First-principles data

At the r2SCAN+rVV10 level, Ge2H6 adsorbed on SiOCH, modeled as methylated amorphous SiO2 with 2.8 Si-CH3 and 1.4 OH per nm² (in-plane cell area 1.45 nm²) (remark: one patch of a glass that a learned potential made; the slab may have a lower form) shows a change in the cell's dipole moment on adsorption (positive if its positive end points outward) of -0.05 e Å, a zero-point correction to the adsorption energy of 0.03 eV and a harmonic entropy of adsorption (250 °C, 1 bar) of -147 J/(mol K).